DFT results

Task: estimate the r²SCAN+rVV10 result for the etch step (*O)3Si(CH3) + HCl(g) → (*O)2SiCl(CH3) + *OH (HCl breaking the Si-O back bond) on amorphous SiO2 with 4.1 × 10¹⁴ Si-CH3 groups/cm² (reacting Si initially has nearest neighbors O at 1.61, 1.64 and 1.66 Å and C at 1.84 Å and loses its bond to the one at 1.66 Å, 1.45 nm² cell) (remark: not checked against measurements; may include the release of crowding strain; one patch of a glass that a learned potential made; one site of one small amorphous model).
Answer: ΔE_rxn from isolated reactants to product -1.03 eV

Task: estimate the r²SCAN+rVV10//rev-vdW-DF2 result for the reaction CHC* → CH* + C* on Si-terminated CoSi2(111) (remark: not checked against measurements; the surface itself rearranges).
Answer: ΔE_rxn (species adsorbed separately) 1.45 eV

Task: estimate the rev-vdW-DF2 result for the reaction CHC* + O* → C2* + OH* on Mo(110) (remark: not checked against measurements).
Answer: ΔE_rxn (species adsorbed separately) 0.97 eV

Task: estimate the optB88-vdW//rev-vdW-DF2 result for the reaction CH3C* → CH3* + C* on Si-terminated hexagonal MoSi2(10-11) (remark: not checked against measurements).
Answer: ΔE_rxn (species adsorbed separately) -0.08 eV

Task: estimate the HSE06-D3(BJ)//r²SCAN+rVV10 result for the reaction BCl3 → BCl2* + Cl* on amorphous HfO2 with 6.7×10¹⁴ OH/cm² (1.19 nm² supercell) (remark: not checked against measurements; one patch of a glass that a learned potential made; other bonds change too).
Answer: adsorbed-product state energy with respect to the isolated reactants -2.28 eV

Q: What does RPBE//rev-vdW-DF2 give for the reaction Al(N(CH3)2)2(EtCp)* → Al(N(CH3)2)2* + (EtCp)* on Al/Ir-terminated IrAl(110) (remark: this method puts whole depositions too far uphill)?
A: The ΔE_rxn (species adsorbed separately) is -0.85 eV.

Task: estimate the RPBE//rev-vdW-DF2 result for the loss of one CH3CH(CH2)CH3 ligand from Ti(CH3CH(CH2)CH3)F3* to form TiF3* and CH3CH(CH2)CH3* on aluminum-terminated Al3Ti(110) (remark: this method puts whole depositions too far uphill).
Answer: ΔE_rxn (species adsorbed separately) 0.32 eV

Task: estimate the optB88-vdW//rev-vdW-DF2 result for the reaction Ru(cod)(CO)2* → Ru(CO)2* + cod* on Ru(0001) (cod: 1,5-cyclooctadiene) (remark: this method puts whole depositions too far uphill).
Answer: ΔE_rxn (species adsorbed separately) 0.28 eV

Task: estimate the optB88-vdW//rev-vdW-DF2 result for C2H4* ⟶ CH2CH* + H* at the Si-terminated (011) facet of IrSi (lattice constants b < a < c) (remark: not checked against measurements).
Answer: ΔE_rxn (species adsorbed separately) 0.28 eV

Q: What does rev-vdW-DF2 give for the reaction Al(Me-amd)(C2H5)2* → Al(C2H5)2* + Me-amd* on Al-terminated θ-CuAl2(001) (Me-amd: N,N'-dimethylacetamidinate) (remark: this method puts whole depositions too far uphill)?
A: The ΔE_rxn (species adsorbed separately) is 0.21 eV.

Q: What does optB88-vdW//rev-vdW-DF2 give for the reaction WCl5* + B* → WCl4* + BCl* on W(110) (remark: this method puts whole depositions too far uphill)?
A: The ΔE_rxn (species adsorbed separately) is -0.33 eV.

Task: estimate the r²SCAN+rVV10//rev-vdW-DF2 result for CH2C(O)CHCHCHC* → CH2C(O)CCHCHC* + H* on Rh(211) (remark: not checked against measurements; the slab's lower magnetic state isn't used).
Answer: ΔE_rxn (species adsorbed separately) -0.28 eV

Q: What does rev-vdW-DF2 give for the splitting of Al(CH3)2F* into Al(CH3)F* and CH3* on the RuAl(100) surface with aluminum as the outermost layer (remark: this method puts whole depositions too far uphill)?
A: The ΔE_rxn (species adsorbed separately) is 0.50 eV.

Q: What does optB88-vdW//rev-vdW-DF2 give for the reaction SiI3CH2CHCH2* → CH2CHCH2* + SiI3* on Si-terminated PtSi(011) (axes b < a < c) (remark: not checked against measurements; a pose with a barely broken bond is lower)?
A: The ΔE_rxn (species adsorbed separately) is -0.49 eV.

Task: estimate the PBE0-D3(BJ) on r²SCAN+rVV10 geometries result for the reaction Si-O + HF → Si-F + H-O of one molecule with one Si-O bond in Si36F8O68 model of FSG (SiOF) containing 7 atom % F (lowest obtained in a survey of bonds of the same type) (remark: the same calculation in r2SCAN+rVV10 missed its lab check on reaction energies; the glass is a bond-switching model).
Answer: overall reaction energy from the free gas molecule and guest-free glass to the product (negative if downhill) -0.54 eV

Task: estimate the optB88-vdW//rev-vdW-DF2 result for bromine transfer from adsorbed SiBr2Cl2 to the Si-terminated TiSi(210) surface (b < c < a setting) to form adsorbed SiBrCl2 (remark: not checked against measurements).
Answer: ΔE_rxn (species adsorbed separately) -1.86 eV

Task: estimate the rev-vdW-DF2//r²SCAN+rVV10 result for the reaction SiCl3* + H* → SiCl2* + HCl(g) (elimination from an adsorbed fragment; the group's Cl leaves with the other site's H) at neighbouring atoms of two dimers in one row (Si-SiCl3 and Si-H) on H/Si(001)-(2×1), H-covered everywhere but the reaction site (2.36 nm² surface cell) (remark: not checked against measurements; the path's product lies well above the lowest).
Answer: overall reaction energy, products separated 3.33 eV, ΔE_rxn (adsorbed products, before desorption) 3.09 eV and desorption energy of the volatile product 0.25 eV

Q: What does r²SCAN+rVV10//rev-vdW-DF2 give for the reaction SiF3N(CH3)2* → SiF2N(CH3)2* + F* on Co/Si-terminated CoSi(100) (remark: not checked against measurements; the slab's lower magnetic state isn't used)?
A: The ΔE_rxn (species adsorbed separately) is -0.73 eV.

Task: estimate the rev-vdW-DF2 result for the reaction CH3CCH2* → CH2CCH2* + H* on Ni/Si-terminated NiSi(111) (remark: not checked against measurements).
Answer: ΔE_rxn (species adsorbed separately) 0.27 eV

Task: estimate the rev-vdW-DF2 result for CH3CNCH3* → CH3NCCH2* + H* on Cu(111) (remark: not checked against measurements).
Answer: ΔE_rxn (species adsorbed separately) 0.80 eV

Task: estimate the rev-vdW-DF2 result for scission of chemisorbed CH2C(C)CH into adsorbed CH2CC and adsorbed CH on CsCl-type RuSi(110) with Ru/Si termination (remark: not checked against measurements).
Answer: ΔE_rxn (species adsorbed separately) 0.20 eV

Q: What does r²SCAN+rVV10 give for the reaction BH* → B* + H* (decomposition of an adsorbed fragment; the group's H moves to a surface Ge atom that is bonded to its site) bridging neighbouring atoms of two dimers in one row (Ge and Ge) on otherwise adsorbate-free Ge(001)-(2×1) (2.56 nm² surface cell) (remark: not checked against measurements; the surface rearranged as it relaxed)?
A: The energy of reaction to the product, lowest-energy site found is 0.68 eV.

Task: estimate the optB88-vdW//rev-vdW-DF2 result for the reaction Sc(MeCp)2* → Sc(MeCp)* + (MeCp)* on Al/Sc-terminated Al3Sc(111) (remark: this method puts whole depositions too far uphill).
Answer: ΔE_rxn (species adsorbed separately) -0.07 eV

Task: estimate the r²SCAN+rVV10 result for the reaction HfI4 → HfI3* + I* on amorphous Al2O3 with 7.2×10¹⁴ OH/cm² (1.11 nm² supercell) (remark: not checked against measurements; one patch of a glass that a learned potential made; other bonds change too; the slab has a lower form).
Answer: adsorbed-product state energy with respect to the isolated reactants -2.16 eV